Simulation summary

| Formula | Symmetry | System | Theory | Remark | Result |
|---|---|---|---|---|---|
| amorphous In-Ga-Zn-O (In:Ga:Zn = 4:1:1) | - | In atom (bonded to 5 O; to 4 O without the defect; 2.89 Å from the defect) at interstitial H (charge -1; as H on metal; nearest metals In at 1.9 Å, In at 2.1 Å, In at 2.9 Å, In at 3.0 Å and Zn at 3.4 Å) | LAK on r²SCAN geometries | such values missed their lab check, which had only other elements; a learned potential made the glass; usually not the lowest form at this charge | QCC C_Q for In-115 -114 MHz |
| gas-phase dissociation Mo(CO)2(CNMe) → Mo(CO)2 + CNMe | - | CNMe: methyl isocyanide | PBE0-D3(BJ)//ωB97X-D3(BJ) | not checked against measurements; a ground state's spin is unsure | bond strength (BDE, 0 K) 2.63 eV |
| Si(001)-2×1 with all other surface sites capped by H | - | band of the Ge-Si stretch of SiH3 bonded to Ge (2 modes per cell) at the reacting site after the step Si2H6(g) → SiH3* + SiH3* (at the two atoms of one dimer (bare Ge and bare Ge)), 2.4 nm² cell | rev-vdW-DF2 | not checked against measurements; the product may have lower forms | integrated IR absorption intensity per cell, polarised along the surface normal 0.0 km/mol |
| methylated amorphous SiO2 (a model of SiOCH), with 2.8 Si-CH3 and 1.4 OH per nm², carrying the product of C-H* + RuO4 → C-(RuO4·H)* | - | reaction RuO2(OH)(μ-O)* + H2 → RuHO2(μ-O)* + H2O, 1.45 nm² cell, gas at 10 Pa | transition-state theory on ωB97M-V//r²SCAN+rVV10 | not checked against measurements; one patch of a glass that a learned potential made; the slab may have a lower form; with estimated vibrations | log10(r_net / s⁻¹) per site at 150 °C, competing reactions neglected -15.3; log10(r_net / s⁻¹) per site at 250 °C, competing reactions neglected -11.8; log10(r_net / s⁻¹) per site at 350 °C, competing reactions neglected -9.5; log10(r_net / s⁻¹) per site at 450 °C, competing reactions neglected -7.8 |
| V_O + 1H defect complex in low-density a-InGaZnO4, ρ = 4.75 g cm⁻³ | - | charge -1, with H bonded to Ga at 1.61 Å, Zn at 1.74 Å, and 2.71 Å from the nearest O | DFT (r2SCAN) | a learned potential made the glass; this method's wavenumbers just missed their lab check | maximum harmonic vibrational wavenumber of H 1801 cm-1; Bader charge of H -0.44 e |
| hydroxylated (-111) surface of monoclinic ZrO2 with 4.5 bridging OH groups per nm² | - | reacted benzotriazole (split into C6H4N3 (on Zr) and H (on O)), coverage 0.75 per nm² | r²SCAN on r²SCAN+rVV10 geometries | other products may be lower | change in vacuum level on adsorption (after minus before) -0.27 eV |
| reactant complex of the gas-phase abstraction Pt(MeCp)(CH3)3 + NH2 → Pt(MeCp)(CH2)(CH3)2 + NH3 | - | doublet | ωB97X-D3(BJ) | - | S − S(separated reactants) at 298 K and 1 bar -124.6 J/(mol K); Hirshfeld fragment charge (first reactant) 0.00 e; N_α − N_β on the first reactant fragment 0.02 |
| baddeleyite-type HfO2 | - | Si(O), on the 4e site with 3 Hf + 1 O neighbours at a mean 2.19 Å | G0W0 from r²SCAN + r²SCAN relaxation energies | an unsure finite-size correction; the host's gap may be too narrow; not converged with the cell's size; not checked against measurements | (+6/+4) charge transition level above the VBM 2.67 eV; (+4/+2) charge transition level above the VBM 3.48 eV |
| AlScAg2 | Fm-3m | - | r²SCAN + Boltzmann transport with electron-phonon scattering | this method missed its lab check on Hall coefficients for a constant mean free path | ordinary R_H at 295 K (low-field limit, negative if electron-like) 0.662 ×10⁻¹⁰ m³/C; lattice-scattering-limited Hall mobility at 295 K 3.8 cm²/(V s) |
| amorphous oxide of In and Ga in the atomic ratio 1:1 | - | In atom (bonded to 6 O; 3.64 Å from the defect) at interstitial H (charge -1; as H on metal; nearest metals In at 1.9 Å, In at 2.3 Å, In at 2.7 Å, In at 3.2 Å and Ga at 3.4 Å) | DFT (r2SCAN) | not checked against measurements; a learned potential made the glass; usually not the lowest form at this charge; without the cell's charged background, about 0.2 eV higher per unit of positive charge; with the core hole its sign may differ | initial-state contribution to the In 1s binding energy shift from the average over In atoms in the defect-free film -0.33 eV; initial-state In 1s core-level shift (CLS) from the same atom's binding energy in the pristine structure 0.03 eV |
| polar orthorhombic (Pca21) ZrO2 with Ge on 12.5% of the cation sites, with the dopants clustered on neighbouring sites | - | stress-free, Zr28Ge4O64 cell, single domain, axis 1 the long one and 3 along the polarization as counted from fluorite | hybrid DFT (HSE06) | not checked against measurements; uncertain, as one strain is very soft | piezoelectric coefficient d33 -3.5 pm/V; piezoelectric coefficient d31 -8.2 pm/V; piezoelectric coefficient d32 -0.9 pm/V; piezoelectric coefficient d15 -15.7 pm/V; piezoelectric coefficient d24 6.2 pm/V |
| ThCr2Si2-type Ir2YSi2 | - | - | PBEsol + Boltzmann transport | the same calculation in r2SCAN missed its lab check | electron mean free path λ along a at 295 K, from the ρλ product and the phonon-limited resistivity 8.14 nm; c-axis electron mean free path at 295 K, ρλ/ρ_ph 10.6 nm; current-weighted average electronic mean free path in the a direction at 295 K 9.89 nm; current-weighted electron MFP along c at 295 K 11.7 nm |